First-principles data

We ran rev-vdW-DF2 on the band of the bend of OH bonded to two Ir (mixed with the bend of CH bonded to two C and Ru; the higher in wavenumber of 2 such; one mode per cell) at the reacting site after the step RuCp2 → C10H9Ru* + H* (RuCp2 dissociates at a C-H bond of a ring) on Ir(111), with a quarter layer of O in fcc hollows (2×2) (1.0 nm² cell) (remark: not checked against measurements; the product may have lower forms) and found that its infrared intensity (per cell, field normal to the surface) is 3.3 km/mol.
When one HF molecule in silicon-rich hydrogenated amorphous silicon nitride (SiN:H) with 13% H (modelled as Si52N56H16) (at one cell's lowest site, centred 2.32 Å from the nearest atom of the undisturbed glass, closest contact H to N 1.67 Å, at rest) is calculated with r2SCAN+rVV10 (remark: the glass is a bond-switching model; for the intact gas, which may also react with the glass), the harmonic wavenumber of the guest with the glass held still (highest mode) is 2880 cm-1, the harmonic wavenumber of the guest with the glass held still (2nd highest mode) is 920 cm-1, the harmonic wavenumber of the guest with the glass held still (3rd highest mode) is 900 cm-1, the harmonic wavenumber of the guest with the glass held still (4th highest mode) is 210 cm-1, the harmonic wavenumber of the guest with the glass held still (5th highest mode) is 100 cm-1 and the harmonic wavenumber of the guest with the glass held still (6th highest mode) is 80 cm-1.
When a Ga atom (bonded to 6 O at 1.90 to 2.17 Å) in amorphous In-Ga oxide (In:Ga = 3:1) (defect-free, quenched sample 7) is calculated with HSE06 on r2SCAN geometries (remark: such values missed their lab check; a learned potential made the glass), the quadrupole coupling C_Q of ⁷¹Ga is -12.0 MHz.
When a nearest-neighbor Ca_Y–Ge_Y pair in C-type yttrium sesquioxide (lowest-energy configuration for each charge state) is calculated with DD-r2SCAN (remark: the supercell may bias an open shell's anisotropy; not checked against measurements), the lowest principal value of the elastic dipole (positive if it expands the crystal) (charge +2, Fermi level at the valence band top) is -4.5 eV, the middle principal value of the elastic dipole (positive if it expands the crystal) (charge +2, Fermi level at the valence band top) is -3.3 eV and the highest principal value of the elastic dipole (positive if it expands the crystal) (charge +2, Fermi level at the valence band top) is -0.9 eV.
We ran TASK on r2SCAN geometries on rutile GeO2 (P42/mnm) doped with Cl on 3.12% of the O sites (2.2×10²¹ cm⁻³) (without spin-orbit coupling, periodic arrangement of neutral dopant atoms, undoped bulk r2SCAN cell dimensions) (remark: not checked against measurements) and found that its dopant scattering potential for electrons (rms matrix element times cell volume, between states 0.90 Å⁻¹ apart and 1.89 eV from the band edge) is 59 eV Å³.
We ran G0W0@ωB97X-D3(BJ)//ωB97X-D3(BJ) on gaseous GeCl3(NCO) (name: trichloro(isocyanato)germane) and found that its binding energy of occupied level 1 (counted from the highest, with levels of like energy grouped) is 12.0 eV, its binding energy of occupied level 2 (counted from the highest, with levels of like energy grouped) is 12.3 eV, its binding energy of occupied level 3 (counted from the highest, with levels of like energy grouped) is 12.6 eV, its binding energy of occupied level 4 (counted from the highest, with levels of like energy grouped) is 13.1 eV, its binding energy of occupied level 5 (counted from the highest, with levels of like energy grouped) is 13.3 eV and its binding energy of occupied level 6 (counted from the highest, with levels of like energy grouped) is 14.9 eV.
When randomly distributed substitutional In on Al sites in copper dialuminide (CuAl2) (#140) (37% of Al sites, equivalent to 24.8 per 100 total lattice sites) is calculated with r2SCAN on PBEsol geometries, the density of states at the Fermi level is 0.30 states/(eV atom).
We ran DFT (r2SCAN) on a Zn atom (bonded to 4 O; 3.47 Å from the defect) at an O vacancy holding one H (charge +1; as H on metal; the missing O was bonded to 4 Zn; nearest metals Zn at 1.9 Å, Zn at 1.9 Å, Zn at 2.0 Å, Zn at 2.5 Å and Zn at 3.5 Å) in amorphous In-Zn oxide (In:Zn = 1:2) (remark: such values missed their lab check; a learned potential made the glass) and found that its quadrupole coupling C_Q of ⁶⁷Zn is -22.5 MHz and its field-gradient asymmetry η is 0.35.
When an O vacancy near the interface of amorphous La2O3 on amorphous SiO2 (1.5 Å into the amorphous La2O3 from interface 2, at a site bonded to 4 La) is calculated with HISS (remark: one site in one model; a nearby site is lower; a lower state of another sort isn't counted; not converged with the cell's size; a lower structure may be missing; the same calculation in HSE06 missed its lab check), the transition level above valence band of amorphous La2O3 (+2/+1) is 3.98 eV.
When a lone P ad-atom on Ru(10-10) is calculated with r2SCAN+rVV10 (remark: this method missed its lab check on barriers; the program warned about an electronic state; the slab's magnetism may be an artefact), the hopping diffusion barrier in the second easiest direction is 1.246 eV.
When the point defect Mo_Al in wurtzite aluminium nitride (#186) (charge +2, spin 1/2, about Cs symmetry, nucleus: N with 1 Mo at 1.91 Å and 3 Al at 1.94 to 1.97 Å, 1.91 Å from the atom with the most spin, mean of 2 alike) is calculated with DD-PBE0 on HSE06 geometries, the isotropic ¹⁴N hyperfine coupling a is -1.66 MHz, the axial ¹⁴N hyperfine coupling b (A∥ = a + 2b) is 2.91 MHz, the quadrupole coupling eQVzz/h of ¹⁴N is -0.76 MHz and the net spin on the atom (in its Voronoi cell) is 0.044 electrons.
We ran DFT (PBEsol) on a nearest-neighbor C_O–V_O pair in hafnium(IV) silicate (HfSiO4) (#141) (in the lowest-energy configuration along its migration path) (remark: a rival form or path lies close; not checked against measurements) and found that its lowest principal value of the elastic dipole (positive if it expands the crystal) (charge -2, Fermi level at the valence band top) is 4.8 eV, its middle principal value of the elastic dipole (positive if it expands the crystal) (charge -2, Fermi level at the valence band top) is 6.6 eV and its highest principal value of the elastic dipole (positive if it expands the crystal) (charge -2, Fermi level at the valence band top) is 8.5 eV.
When Si(OSiH3)F2-OSiH3 + F⁻ in water, first intermediate of Si-O bond cleavage (cluster model of SiO2) (4 further explicit waters, etchant at 1 mol/L, associative path; at this point: adduct) is calculated with ωB97M-V/SMD//B3LYP-D4, the Si-O Wiberg bond order (bond to the leaving group) is 0.66, the intrinsic atomic orbital charge on the central Si is 1.99 e and the intrinsic atomic orbital charge on the leaving O is -1.01 e.
When an O atom (bonded to 1 Ga and 2 Zn; 1.47 Å from the defect) at interstitial H (charge -1; as a hydroxyl; nearest metals Ga at 2.3 Å, Zn at 2.4 Å, Zn at 2.6 Å, Zn at 2.7 Å and Zn at 2.9 Å) in amorphous gallium zinc oxide with an atomic Ga:Zn ratio of 1:1 is calculated with DFT (r2SCAN) (remark: not checked against measurements; a learned potential made the glass; metals trap two of the electrons; without the cell's charged background, about 0.2 eV higher per unit of positive charge; with the core hole its sign may differ), the initial-state O 1s binding-energy shift (relative to its element's mean in the defect-free film) is -0.35 eV and the initial-state O 1s binding-energy shift (relative to the same atom without the defect) is -0.26 eV.
When Cl adsorbed as a single atom on RhAl(110) with Al/Rh termination and 7.9 CH units per nm² preadsorbed (slab cell with a surface area of 1.01 nm²) is calculated with rev-vdW-DF2 (remark: this method missed its lab check on clean surfaces; the surface itself rearranges; the search may have missed a lower arrangement of the layer), the adsorption energy (negative if bound) is -3.61 eV and the change in adsorption energy from the clean surface (positive if weaker) is -0.07 eV.
When the second transition state in the aqueous cleavage of the B-O bond of BF2-OSi(OH)3 (a cluster model of borosilicate glass) by OH⁻ with N(CH3)4⁺ (3 further explicit waters, etchant at 1 mol/L, its parts already together, associative path; at this point: 3 H transfers) is calculated with ωB97M-V/SMD//B3LYP-D4, the B-O Wiberg bond order (bond to the leaving group) is 0.55, the intrinsic atomic orbital charge on the central B is 0.95 e and the intrinsic atomic orbital charge on the leaving O is -0.85 e.
We ran rev-vdW-DF2 on a cluster of 4 antimony atoms on the otherwise adsorbate-free (110) face of rutile TiO2 (non-reacted adsorption configuration) (remark: the same calculation in r2SCAN+rVV10 missed its lab check; depends on the slab's thickness) and found that its energy of the heaped or upright form less the flat-lying form is -0.50 eV.
When an O atom (neighbours In at 2.02 Å (which has 5 O), In at 2.05 Å (5 O), In at 2.19 Å (6 O); 2.14 Å from the defect) at an O vacancy (charge +2; the missing O was bonded to 4 In; nearest metals In at 2.3 Å, In at 2.3 Å, In at 2.5 Å, In at 2.7 Å and Ga at 3.8 Å) in amorphous indium gallium oxide with an atomic In:Ga ratio of 2:1 is calculated with LAK ΔSCF on r2SCAN geometries (remark: not checked against measurements; a learned potential made the glass; without the cell's charged background, about 0.2 eV higher per unit of positive charge), the core-level O 1s binding-energy shift (relative to its element's mean in the defect-free film) is -0.37 eV.
When a Ga atom (bonded to 4 O; 3.40 Å from the defect) at an O vacancy (charge 0; the missing O was bonded to 2 In and 2 Zn; nearest metals Zn at 1.8 Å, In at 1.9 Å, Zn at 2.1 Å, In at 2.4 Å and Ga at 3.4 Å) in amorphous In-Ga-Zn-O (In:Ga:Zn = 4:2:3) is calculated with DFT (r2SCAN) (remark: such values missed their lab check; a learned potential made the glass), the quadrupole coupling C_Q of ⁷¹Ga is 15.1 MHz and the field-gradient asymmetry η is 0.17.
We ran hybrid DFT (HSE06) on a nearest-neighbor La_Zr–Nb_Zr pair in baddeleyite (zirconium(IV) oxide) (q = +1, S = 1/2, approximately C1 symmetry) (remark: a lower, rearranged state exists) and found that its net spin on all the La atoms is 0.02 electrons, its net spin on all the Nb atoms is 0.00 electrons, its net spin on all the O atoms is 1.01 electrons and its net spin on all the Zr atoms is -0.03 electrons.
When non-polar orthorhombic (Pbcn) HfO2 with S on 6.25% of the anion sites (fully relaxed Hf32O60S4 supercell) is calculated with DFT-LDA (remark: not checked against measurements), the shortest edge of the pseudocubic cell is 4.982 Å, the middle edge of the pseudocubic cell is 5.187 Å and the longest edge of the pseudocubic cell is 5.609 Å.
We ran HSE06 ΔSCF on r2SCAN geometries on an O atom (neighbours Ga at 1.82 Å (which has 4 O), Ga at 1.82 Å (4 O), Zn at 2.15 Å (5 O); 2.85 Å from the defect) at interstitial H (charge -1; as H on metal; nearest metals In at 1.8 Å, In at 2.1 Å, Ga at 2.7 Å, Ga at 2.8 Å and In at 3.2 Å) in amorphous In-Ga-Zn-O (In:Ga:Zn = 2:3:1) (remark: not checked against measurements; a learned potential made the glass; the structure isn't a minimum in HSE06; usually not the lowest form at this charge; includes a lasting rearrangement of the glass; without the cell's charged background, about 0.2 eV higher per unit of positive charge) and found that its core-level O 1s binding-energy shift (relative to its element's mean in the defect-free film) is 0.11 eV.
When the gas-phase dissociative electron attachment e⁻ + Cu(acac)(C2Me2) → Cu(acac)⁻ + MeC≡CMe (C2Me2: 2-butyne, acac: acetylacetonato) is calculated with PBE0-D3(BJ)//ωB97X-D3(BJ) (remark: not checked against measurements), the thermochemical threshold energy at 0 K is 1.28 eV.
When the (101) face of zirconium trialuminide (ZrAl3) (#139) (D023 structure, 15.6 Å slab, relaxed in the 1×1 cell, cut between atomic planes 0.49 Å apart, with Al outermost on both sides, on one of the slab's two faces, for the outermost Al atom) is calculated with DFT (r2SCAN), the shortest Al-Al distance (the lower of its 2 distinct values) is 2.567 Å and the shortest Al-Al distance (the higher of its 2 distinct values) is 2.81 Å.
When (001)-oriented polar orthorhombic Hf0.5Zr0.5O2 (space group Pca2_1) between short-circuited titanium-terminated TiN(111) electrodes (8 cation planes thick, ordered alloy, rock-salt TiN strained to fit the film, abrupt single-domain model, polarization counted from cubic fluorite, with W in place of all the outermost cations and 1 O added for each outermost cation at its top interface) is calculated with TASK on r2SCAN+rVV10 geometries (remark: not checked against measurements; sensitive to spin; such voltages were far off in lab checks, mostly with the wrong sign), the built-in voltage (top electron barrier minus bottom, at zero displacement field) is 1.81 V.
When a C atom (bonded to H, 2 C and Pt; one of 2 alike) of intact adsorbed Pt(MeCp)Me3 on clean β-Si3N4(0001) surface (0.67 nm⁻² coverage) is calculated with HSE06 ΔSCF on r2SCAN+rVV10 geometries (remark: its lab check passed, but had no case like this; the surface is metastable, as it has a lower form; partly dissociated, with a bond stretched by over 18%; at best metastable, as a reacted form is lower), the core-level C 1s binding energy (from the vacuum level of the adsorbate-free surface, calibrated to one measured line) is 290.29 eV.
When a nearest-neighbor C_O–Y_Zr pair in hafnium zirconate (HfZrO4) (#7) (polar o-phase, (001) planes stacked Hf/Zr/Hf/Zr, q = -1, O site with 2 × d(Hf–O) of 2.13–2.25 Å and 2 × d(Zr–O) of 2.13–2.26 Å) is calculated with DFT (r2SCAN) (remark: such values missed their lab check), the initial-state O 1s binding-energy shift from the perfect crystal (one atom 2.3 Å from the defect's centre) is -0.25 eV, the initial-state O 1s binding-energy shift from the perfect crystal (one atom 2.4 Å from the defect's centre) is -0.32 eV, the initial-state O 1s binding-energy shift from the perfect crystal (one atom 2.6 Å from the defect's centre) is -0.39 eV, the initial-state O 1s binding-energy shift from the perfect crystal (one atom 2.7 Å from the defect's centre) is 1.36 eV, the initial-state O 1s binding-energy shift from the perfect crystal (one atom 2.8 Å from the defect's centre) is 0.00 eV and the initial-state O 1s binding-energy shift from the perfect crystal (one atom 2.9 Å from the defect's centre) is -0.45 eV.
When an In atom (with a share of the trapped electrons; neighbours O at 2.12, 2.13, 2.14 and 2.29 Å; nearest metal Ga at 2.64 Å; 1.69 Å from the defect) at an O vacancy (charge 0; the missing O was bonded to 2 In, 1 Ga and 1 Zn; nearest metals In at 1.7 Å, Ga at 1.8 Å, In at 2.7 Å, Zn at 2.7 Å and Ga at 3.6 Å) in amorphous In-Ga-Zn-O (In:Ga:Zn = 3:1:2) is calculated with DFT (r2SCAN) (remark: such values missed their lab check, which had only other elements; a learned potential made the glass), the quadrupole coupling C_Q of ¹¹⁵In is -163 MHz and the field-gradient asymmetry η is 0.88.
We ran r2SCAN ΔSCF on r2SCAN+rVV10 geometries on an Al atom (in CH3AlCl; bonded to C and Cl, and to 2 Cl of the surface) of reacted AlMe2Cl (split into CH3AlCl2 (with Cl from the slab, on Cl) and CH3 (on Si)) on Si0.5Ge0.5(100)-(2×1) slab whose dimer atoms each carry one Cl (0.82 nm⁻² coverage) (remark: not checked against measurements; one random arrangement of the alloy; other products may be lower) and found that its core-level Al 2p3/2 binding-energy shift (relative to Al bonded to 2 C and Cl in gaseous AlMe2Cl) is -0.71 eV, its initial-state part of the Al 2p3/2 shift (relative to Al bonded to 2 C and Cl in gaseous AlMe2Cl) is 0.98 eV and its final-state (screening) part of the Al 2p3/2 shift (relative to Al bonded to 2 C and Cl in gaseous AlMe2Cl) is -1.69 eV.
When a surface Cu atom (bonded to 9 Cu, and to Al of the adsorbate; level with the adsorbate-free surface's top heavy atom; one of 2 alike) beside the adsorbed product of the step AlHMe2 → AlMe2* + H* on bare Cu(111) (coverage 1.14 per nm²) is calculated with RPBE ΔSCF on r2SCAN+rVV10 geometries (remark: its lab check passed, but had no case like this; the product may have lower forms), the core-level Cu 2p3/2 binding energy (from the Fermi level, calibrated to one measured line) is 932.69 eV and the core-level Cu 2p3/2 binding-energy shift (relative to the substrate's own line) is -0.12 eV.
We ran PBEsol ΔSCF on r2SCAN+rVV10 geometries on a Cl atom (in Cl4Mo; bonded to Mo, and to 2 Ni of the surface; one of 2 alike) of the adsorbed product of the step MoCl5 → MoCl4* + Cl* on adsorbate-free Ni(111) (1.20 nm⁻² coverage) (remark: its lab check passed, but had no case like this; the product may have lower forms) and found that its core-level Cl 2p3/2 binding energy (from the Fermi level, calibrated to one measured line) is 198.59 eV.
When In on Si's site with added H near the interface of SiO2 on Si0.75Ge0.25(001) strained to Si (Si0.75Ge0.25 side of interface 1, d = 3.5 Å) is calculated with hybrid DFT (HSE06) (remark: one site in one model; not checked against measurements), the binding energy (positive if bound) relative to interstitial H 8.3 Å into the Si0.75Ge0.25 (Fermi level at the VBM of Si0.75Ge0.25) is 1.09 eV, the binding energy (positive if bound) relative to interstitial H 8.3 Å into the Si0.75Ge0.25 (Fermi level at mid-gap of Si0.75Ge0.25) is 1.09 eV and the binding energy (positive if bound) relative to interstitial H 8.3 Å into the Si0.75Ge0.25 (Fermi level at the CBM of Si0.75Ge0.25) is 0.17 eV.